Task: estimate the DFT-LDA result for ZrHfO₄ (zirconium hafnium oxide) [P3̄m1].
Answer: theoretical minimum vertical band gap 4.342 eV